{"compound": "zinc-blende CdS", "system": "(110) face, 6.3 Å slab", "method": "LDA", "CBM depth below vacuum [eV]": 4.58, "lab value": "CdS (P63mc): electron affinity 4.5 eV (n-type)"}
{"compound": "W2MoTe2SSe3", "system": "nanosheet", "method": "PBEsol", "remark": "doubtful", "CBM depth below vacuum [eV]": 3.51}
{"compound": "ordered MoTe1.5S0.5", "space_group": "Cm", "system": "nanosheet, 2-layer stack", "method": "r2SCAN", "remark": "doubtful", "CBM depth below vacuum [eV]": 4.65}
{"compound": "ordered Hf0.5Ti0.5O2", "space_group": "C2/m", "system": "(100) face, 6.1 Å slab", "method": "B3LYP", "CBM depth below vacuum [eV]": 2.95}
{"compound": "WZ InAs", "system": "(10-10) face, 3.7 Å slab", "method": "WC", "CBM depth below vacuum [eV]": 3.55, "lab value": "InAs (cubic, F-43m): electron affinity 4.9 eV"}
{"compound": "LaCuOSe", "space_group": "P4/nmm", "system": "(100) face, 6.1 Å slab", "method": "PBEsol", "CBM depth below vacuum [eV]": 2.32}
{"compound": "zinc-blende InSb", "space_group": "F-43m", "system": "(110) surface, 6.9 Å film", "method": "HSE06", "CBM depth below vacuum [eV]": 4.20, "lab value": "electron affinity 4.59 eV (single crystal, (110) face, photoelectric threshold minus gap)"}
{"compound": "hexagonal Na3P", "system": "(0001) face, 8.8 Å slab", "method": "PBEsol", "CBM depth below vacuum [eV]": 2.15}
{"compound": "GeSi3C3Sn", "space_group": "R3m", "system": "(11-20) face, 6.7 Å slab", "method": "PBEsol", "CBM depth below vacuum [eV]": 4.35}
{"compound": "low cristobalite (SiO2)", "system": "(100) face, 7.6 Å slab", "method": "PBE0@PBE", "CBM depth below vacuum [eV]": 1.32, "lab value": "SiO2 (amorphous): electron affinity 0.9 eV (300 K, approximate)"}
{"compound": "ordered LiCl0.5Br0.5", "space_group": "P3m1", "system": "(11-20) face, 8.0 Å slab", "method": "HSE06", "CBM depth below vacuum [eV]": 1.60}
{"compound": "ordered AlP0.4As0.6", "space_group": "R3m", "system": "(11-20) face, 4.0 Å slab", "method": "HSE06", "CBM depth below vacuum [eV]": 3.46}
{"compound": "Al5GaSe6", "system": "nanosheet", "method": "PBE0@PBE", "remark": "doubtful", "CBM depth below vacuum [eV]": 3.09}
{"compound": "KInTe2", "space_group": "I4/mcm", "system": "(101) surface, 11.4 Å film", "method": "PBE", "CBM depth below vacuum [eV]": 3.51}
{"compound": "ordered Sn0.5Ge0.5S", "space_group": "Cm", "system": "(010) face, 3.9 Å slab", "method": "LDA", "CBM depth below vacuum [eV]": 3.95}
{"compound": "In2GaPAs2", "space_group": "P3m1", "system": "(11-20) face, 6.2 Å slab", "method": "LDA", "CBM depth below vacuum [eV]": 4.79}